Simulation summary

Q: What does RPBE + dilute-defect thermodynamics give for cubic Al3Sc (Pm-3m) (Al excess of 0.2 at.%) (remark: the same calculation in r2SCAN missed its lab check on diffusion in compounds; a lower path may exist)?
A: The effective activation energy at 300 °C of diffusion by the Sc vacancy, formation plus migration is 3.22 eV and the effective activation energy at 300 °C of diffusion by the divacancy, formation plus migration is 3.12 eV.